First-principles data

[GGA-PBE] GeSi3O8 (P2/m), neutral Si vacancy (site 1 of 2), 48-atom cell (remark: doubtful: the moment doesn't fit the electron count, so bands are partly filled on this k-mesh): net spin magnetization integrated over the cell = 3.023 μ_B, maximum atom-resolved spin moment = 0.368 μ_B